Calculations on H2O on O-precovered Ru(10-15) (13.3 O/nm²) (supercell area of 1.35 nm²) with rev-vdW-DF2 (remark: the layer rearranges into a higher form than its reference, and a lower one may exist; the search may have missed a lower arrangement of the layer) yield a Bader charge on the adsorbate (net) of 0.14 e, a work function shift upon adsorption of -0.44 eV and an ω_max of the adsorbate (harmonic) of 3624 cm^-1.